Simulation summary

* Ra2ZnAs2 in Ibam, orthorhombic: r²SCAN+rVV10 theoretical lowest direct bandgap 1.11 eV, bandgap calculated with spin–orbit coupling (SOC) 0.96 eV
* BaCaTiF7 in P21/c: HSE06 theoretical lowest direct bandgap 3.45 eV
* KScGe2O6 in C2/c, monoclinic: HSE06 theoretical lowest direct bandgap 5.69 eV, bandgap calculated with spin–orbit coupling (SOC) 5.62 eV
* NaLiNb2O4 in P-3m1, trigonal: HSE06 theoretical lowest direct bandgap 2.41 eV, bandgap calculated with spin–orbit coupling (SOC) 2.34 eV
* Sn3I4Br2 in P-3m1: HSE06 theoretical lowest direct bandgap 2.29 eV, bandgap calculated with spin–orbit coupling (SOC) 2.10 eV, theoretical Eg^dir (with SOC) 2.10 eV
* AlCr2VO6 in R3, rhombohedral: r²SCAN+U theoretical lowest direct bandgap 1.62 eV
* CsNa2Ca2F7 in I4/mmm: HSE06 theoretical lowest direct bandgap 8.94 eV, bandgap calculated with spin–orbit coupling (SOC) 8.75 eV
* LiSn2F5 in Cc, monoclinic: HSE06 theoretical lowest direct bandgap 4.64 eV, bandgap calculated with spin–orbit coupling (SOC) 4.16 eV, theoretical Eg^dir (with SOC) 4.59 eV
* Nd4N2Se3 in C2/c, monoclinic: r2SCAN (remark: 4f levels left out) theoretical lowest direct bandgap 1.69 eV
* Sn3O2F2 in Pnma, orthorhombic: HSE06 theoretical lowest direct bandgap 3.01 eV, bandgap calculated with spin–orbit coupling (SOC) 2.93 eV, theoretical Eg^dir (with SOC) 2.99 eV
* Ba2ZrW2N6 in R-3m, rhombohedral: HSE06 theoretical lowest direct bandgap 2.32 eV, bandgap calculated with spin–orbit coupling (SOC) 1.76 eV, theoretical Eg^dir (with SOC) 2.30 eV
* K3P2 in C2/c, monoclinic: HSE06 theoretical lowest direct bandgap 0.07 eV